Computed values

- P-3m1 Pt2Al3(01-12) with one adsorbed C atom per cell, in-plane cell area 151 Å²: LAK + Boltzmann transport (remark: the same calculation in r2SCAN missed its lab check on pure metals) diffuseness 1 - p of electron scattering (share of drift momentum lost, 0 if specular) 0.847, added resistivity times thickness per surface of a thick film (averaged over current directions) 24.69 μΩ cm nm, added resistivity times thickness per surface of a thick film (current along [2-1-10]) 20.34 μΩ cm nm, added resistivity times thickness per surface of a thick film (current along [01-1-1]) 29.02 μΩ cm nm, diffuse-scattering cross-section per defect 48.6 Å², rise in resistivity times thickness over the clean surface's, scaled to one defect per nm² 14.16 μΩ cm nm